First-principles data

A Ga atom (bonded to 4 O; 1.99 Å from the defect) at an O vacancy (charge +2; the missing O was bonded to 2 Ga and 1 Zn; nearest metals Ga at 2.0 Å, Ga at 2.1 Å, Zn at 2.1 Å, Ga at 2.2 Å and Ga at 3.2 Å) in a-GaZnO (Ga:Zn = 1:1) was studied in r2SCAN (remark: not checked against measurements; a learned potential made the glass; includes a lasting rearrangement of the glass; without the cell's charged background, about 0.2 eV higher per unit of positive charge; with the core hole its sign may differ), where its initial-state Ga 1s binding energy relative to the average for gallium in the defect-free film equals 0.11 eV and its Ga 1s binding energy shift in the initial-state approximation, relative to the same atom without the defect equals 0.21 eV. A Ga atom (bonded to 4 O; 3.07 Å from the defect) at interstitial H (charge -1; as H on metal; nearest metals Ga at 1.5 Å, In at 2.0 Å, In at 2.8 Å, Ga at 3.1 Å and In at 3.5 Å) in amorphous In-Ga oxide (In:Ga = 1:1) was studied in r2SCAN (remark: not checked against measurements; a learned potential made the glass; usually not the lowest form at this charge; without the cell's charged background, about 0.2 eV higher per unit of positive charge; with the core hole its sign may differ), where its initial-state Ga 1s binding energy relative to the average for gallium in the defect-free film equals -0.32 eV and its Ga 1s binding energy shift in the initial-state approximation, relative to the same atom without the defect equals -0.22 eV. A Ga atom (bonded to 4 O; to 5 O without the defect; 2.27 Å from the defect) at an O vacancy holding one H (charge +1; as H on metal; the missing O was bonded to 3 Ga; nearest metals Ga at 1.8 Å, Ga at 2.2 Å, Ga at 2.3 Å, Ga at 3.1 Å and Ga at 3.6 Å) in non-crystalline Ga2O3 was studied in r2SCAN (remark: not checked against measurements; a learned potential made the glass; without the cell's charged background, about 0.2 eV higher per unit of positive charge; with the core hole its sign may differ), where its initial-state Ga 1s binding energy relative to the average for gallium in the defect-free film equals 0.55 eV and its Ga 1s binding energy shift in the initial-state approximation, relative to the same atom without the defect equals 0.47 eV. A Ga atom (bonded to 4 O; to 5 O without the defect; 3.85 Å from the defect) at interstitial H (charge -1; as H on metal; nearest metals Ga at 1.5 Å, Zn at 2.0 Å, Ga at 3.0 Å, Ga at 3.3 Å and Ga at 3.3 Å) in a-GaZnO (Ga:Zn = 5:1) was studied in r2SCAN (remark: not checked against measurements; a learned potential made the glass; usually not the lowest form at this charge; includes a lasting rearrangement of the glass; without the cell's charged background, about 0.2 eV higher per unit of positive charge; with the core hole its sign may differ), where its initial-state Ga 1s binding energy relative to the average for gallium in the defect-free film equals 0.18 eV and its Ga 1s binding energy shift in the initial-state approximation, relative to the same atom without the defect equals 0.00 eV.